DFT results

According to B1WC, H3Nb2Se6Ta (space group Cm) (Cm order with 67% unlike pairs) has a theoretical Eg of 2.28 eV.
At the DD-r2SCANH level, C2I4O2Pt2 (space group C2/c) shows a theoretical Eg of 3.15 eV.
At the HSE06+D3 level, Pt2S2Se4Zr (space group Cm) shows a theoretical Eg of 1.31 eV.
At the HSEsol level, Fe6Ge4Si2Ti (space group P6/mmm) (+1.5% uniaxial strain along [1-100]) shows a theoretical Eg of 0.00 eV.
At the HSE06 level, CaIn2O6Si (space group Cc) shows a theoretical Eg of 3.73 eV.
According to LDA, ordered InCuHfSe2.5S0.5 (space group Pm) (+3% uniaxial strain along [100]) has a theoretical Eg of 0.36 eV.
At the r2SCAN+SOC level, Cr3Sn (space group Pm-3n) (on the lattice of Mo3Sn) shows a theoretical Eg of 0.00 eV.
According to PBEsol, Au4HfSc (space group C2/m) (+3% shear strain between [001] and [010]) has a theoretical Eg of 0.00 eV.
At the PBEsol level, H6Mg2Ru (space group Fm-3m) (+2% uniaxial strain along [111], other dimensions held) shows a theoretical Eg of 2.97 eV.
According to LDA, Al5Co4Pt (space group P4/m) has a theoretical Eg of 0.00 eV.
According to TPSS, VS (space group F-43m) has a theoretical Eg of 0.00 eV.
According to PBEsol, AgFePt2 (space group P4/mmm) has a theoretical Eg of 0.00 eV.
At the WC level, AsPt5Sc (space group P4/mmm) (on the lattice of YPt5As) shows a theoretical Eg of 0.00 eV.
At the LDA (VWN) level, BeSe2 (space group Pnnm) (at 6 GPa) shows a theoretical Eg of 0.00 eV.
According to LAK, Ba2S6SeSn (space group Pmn2_1) has a theoretical Eg of 1.30 eV.
At the MVS level, Cu3Al5 (space group C2/m) (at 4 GPa) shows a theoretical Eg of 0.00 eV.
According to LDA (VWN), ordered Hf0.5Ti0.5As0.5Sb0.5 (space group P6_3mc) has a theoretical Eg of 0.00 eV.
According to r2SCAN, InPd2Te (space group P-6m2) has a theoretical Eg of 0.00 eV.
At the HSE06 level, Au4Mg3Nb (space group P4/mmm) (+2% biaxial strain in the (001) plane) shows a theoretical Eg of 0.00 eV.
At the vdW-DF-cx level, LaLi5 (space group F-43m) shows a theoretical Eg of 0.00 eV.
Experiment gives unstrained CdO3Sn (ilmenite, R-3) a band gap of 3.07 eV. According to HSE06, ilmenite CdO3Sn (-1.2% uniaxial strain along [1-100]) has a theoretical Eg of 2.85 eV.
According to HSE06, ordered Hg0.2Zn0.8S0.4Te0.6 (space group R3m) (+0.5% biaxial strain in the (0001) plane) has a theoretical Eg of 0.32 eV.
At the HSE06@PBE level, CdO4Sn3 (space group P4mm) (on the lattice of MgSn3O4) shows a theoretical Eg of 0.64 eV.
At the HSE06 level, RbSc5Te8 (space group C2/m) (-1% uniaxial strain along [100]) shows a theoretical Eg of 1.09 eV.
According to vdW-DF2, TaSi3C2Ge2 (space group P-4m2) has a theoretical Eg of 0.00 eV.
At the HSE06 level, HfS2TaTe2 (space group P3m1) shows a theoretical Eg of 0.00 eV.
According to MVS, MgCd5Te6 (space group P3m1) (on the lattice of MgZn5Te6) has a theoretical Eg of 2.96 eV.
At the HSE06 level, Ca6NZn2 (space group Fm-3m) (on the lattice of Ca6Mg2N) shows a theoretical Eg of 0.00 eV.
According to HISS, Pd3Zn8 (space group C2/m) has a theoretical Eg of 0.00 eV.
At the SCAN+rVV10 level, Pt5ScSn2 (space group I4/mmm) shows a theoretical Eg of 0.00 eV.
According to B3PW91, Cs3RbO2 (space group P-4m2) has a theoretical Eg of 3.05 eV.
At the HSE06 level, Mg2HgZnSe4 (space group R3m) (on the lattice of Mg2HgZnS4) shows a theoretical Eg of 1.94 eV.